Simulation summary

| Compound | System | Theory | Remark | Result |
|---|---|---|---|---|
| HfF4(100) with a single HfF4 unit added | ligand transfer F* + SiCl2(CH3)2 → Cl* + SiFCl(CH3)2, which hands Cl to the added Hf atom (originally bonded to 6 F), 1.52 nm² supercell | rev-vdW-DF2//r2SCAN+rVV10 | not checked against measurements | adsorption energy of the reactant in the initial state, negative when bound -0.56 eV; energy of the separated products relative to the separated reactants -0.15 eV; ΔE from separated reactants to adsorbed products, prior to desorption -0.78 eV; E_des(product) 0.63 eV |
| Si(100)-(2×1), with one NH2 and one H on each dimer, and every NH2 on the same side of the row | etch step (*Si)2(*SiH)Si(NH2) + HF(g) → (*Si)2SiF(NH2) + *SiH2 (HF breaking the Si-Si dimer bond), 1.18 nm² cell | r2SCAN+rVV10 | not checked against measurements | energy of adsorption before reaction (negative = favourable) -0.80 eV; energy of reaction (infinitely separated reactants to product) -1.57 eV |
| H-covered silicon (001) surface with 2×1 periodicity, apart from the reaction site, containing one subsurface Sb atom just under the reaction site | reaction SiHCl3(g) → SiHCl2* + Cl* (dissociative adsorption) at the two atoms of one dimer (bare Si and bare Si), 2.36 nm² supercell | RPBE//r2SCAN+rVV10 | not checked against measurements | ΔE_ads before reaction (negative if bound) 0.26 eV; E_rxn (product vs. separated reactants) -0.70 eV |
| Cl-covered Si(001)-2×1 | reaction SiH2(g) + Cl* → SiH2Cl* (insertion in a surface bond) at a surface Ge atom next to Si, 2.36 nm² supercell | RPBE//r2SCAN+rVV10 | not checked against measurements; a structure isn't fully relaxed | ΔE_ads before reaction (negative if bound) -1.10 eV; E_rxn (product vs. separated reactants) -2.59 eV |
| bare Co(0001) | etch step CHF3(g) → CHF2 (on 2 Co) + F (on 3 Co) (CHF3 breaking its C-F bond), 0.84 nm² cell | r2SCAN+rVV10 | not checked against measurements | adsorption energy of the reactant in the initial state, negative when bound -0.24 eV; product energy with respect to the separated reactants -0.74 eV |
| α-cristobalite SiO2(101) with 4.9 single silanols per nm² | reaction In-O-H* + HfCl4 → In-O-HfCl3* + HCl (next cycle's ligand exchange; following O-H* + InMe3 → O-InMe2* + CH4 and then O-InMe2* + H2O → O-InMe(OH)* + CH4 and then O-InMe(OH)* + H2O → O-In(OH)2* + CH4; the grafted In is bonded to one O and one OH of the surface), 1.63 nm² cell | rev-vdW-DF2//r2SCAN+rVV10 | not checked against measurements | ΔE_ads before reaction (negative if bound) -1.75 eV; reaction energy with both reactants and products at infinite separation -0.36 eV; reaction energy for the lowest-energy site found, between separated reactants and separated products -0.46 eV; energy of the adsorbed products relative to the separated reactants, before desorption -0.61 eV; energy required to desorb the gaseous product 0.25 eV |
| otherwise hydrogen-covered (0001) face of 4H-SiC with bilayer steps | reaction SiH3Cl(g) → SiH3* + Cl* (dissociative adsorption; SiH3 goes to the C atom and Cl to the Si atom) at an atom of a step's edge and the lower terrace's nearest (bare C and bare Si), 2.62 nm² supercell | r2SCAN+rVV10 | not checked against measurements | ΔE_ads before reaction (negative if bound) -0.29 eV; E_rxn (product vs. separated reactants) -2.98 eV |
| β-Si3N4(0001) bearing 6.0 NH2 groups and 6.0 NH groups per nm² | reaction N-H* + GaEt3 → N-GaEt2* + C2H6 (first ligand exchange), 1.50 nm² supercell | HSE06-D3(BJ)//r2SCAN+rVV10 | not checked against measurements | ΔE_ads before reaction (negative if bound) -1.26 eV; reaction energy with both reactants and products at infinite separation -1.06 eV; reaction energy for the lowest-energy site found, between separated reactants and separated products -1.25 eV; energy of the adsorbed products relative to the separated reactants, before desorption -1.34 eV; energy required to desorb the gaseous product 0.29 eV |